Computed values

r²SCAN gives an O atom (bonded to 1 In and 2 Zn; 3.06 Å from the defect) at an O vacancy holding two H (charge 0; as two H on metals; the missing O was bonded to 2 In and 1 Zn; nearest metals In at 2.1 Å, In at 2.5 Å, Zn at 2.5 Å, Zn at 2.6 Å and Zn at 3.7 Å) in amorphous InGaZnO4 of low density (4.75 g/cm³) (remark: such values missed their lab check; a learned potential made the glass) a ¹⁷O quadrupolar coupling constant C_Q of 5.34 MHz and an EFG tensor asymmetry of 0.39.

RPBE-D3//r2SCAN+rVV10 gives hydroxylated monoclinic ZrO2(-111) with 4.5 bridging OH per nm² and atomic H adsorbed (coverage of 0.75 nm⁻²) (remark: not checked against measurements; a bond of the surface opens) an adsorption energy (negative if bound) of -0.93 eV and a binding energy relative to ½ H2 (negative = more stable than ½ H2) of 1.35 eV.

r²SCAN predicts that the nitrogen–nitrogen complex (N_O–N_O) in β-Ga2O3 (charge 0, at a 3-fold site of O, C2h symmetry, atom: the other of the defect's two N, with 1 N and 3 Ga as neighbours) has an on-site IFC along the stiffest principal axis (rest of the lattice fixed) of 23.0 eV/Å², an on-site IFC (intermediate axis, other atoms fixed) of 22.8 eV/Å² and an on-site force constant along the softest direction (all other atoms fixed) of 20.1 eV/Å².

transition-state theory on rev-vdW-DF2//r2SCAN+rVV10 gives the reaction O-H* + SnCl4 → O-SnCl3* + HCl on SiOCH, modeled as methylated amorphous SiO2 with 2.8 Si-CH3 and 1.4 OH per nm² (at a gas pressure of 10 Pa, in a 1.45 nm² simulation cell) (remark: this method missed its lab check on sticking probabilities; one patch of a glass that a learned potential made; the slab may have a lower form) a log10 of the net turnover frequency in s⁻¹ at 150 °C, neglecting competing reactions of -3.1, a log10 of the net turnover frequency in s⁻¹ at 250 °C, neglecting competing reactions of -2.6, a log10 of the net turnover frequency in s⁻¹ at 350 °C, neglecting competing reactions of -2.2 and a log10 of the net turnover frequency in s⁻¹ at 450 °C, neglecting competing reactions of -2.0.

PBEsol on r2SCAN+rVV10 geometries predicts that a shorted capacitor of wurtzite GaN (0001) between Pt(111) electrodes (8 cation planes thick, fcc Pt strained to fit the film, abrupt single-domain model) (remark: not checked against measurements) has an E_⊥ in the film (normal to the film plane, negative if opposing P) of 0.4 MV/cm.

HSE06 on r2SCAN+rVV10 geometries predicts that strontium-doped HfO2 in the polar Pca2_1 phase, Sr on 3.12% of cation sites with compensating V_O on 1.56% of O sites ((111) thin film, in-plane biaxial strain -2%, one Hf31SrO63 quasirandom supercell, homogeneous ferroelectric switching with the path passing through the tetragonal polymorph) (remark: the tetragonal structure is distorted) has a calculated band gap E_g (at the transition state) of 5.62 eV.

ωB97M-V//ωB97X-D3(BJ) gives gas-phase elimination of atomic fluorine from SiHFClI⁺ yielding SiHClI⁺ (remark: not checked against measurements) a fragmentation energy at 0 K of 4.19 eV.

r²SCAN predicts that a ruthenium substitutional on hafnium in monoclinic HfO2 (most stable geometry for each charge state) (remark: not checked against measurements) has a (+/0) donor level above the valence band of 1.37 eV, a pressure dependence of the (+1/0) level above E_V, d(E_T − E_V)/dP of 6 meV/GPa and a pressure coefficient of E_C − ε(+1/0) of 0 meV/GPa.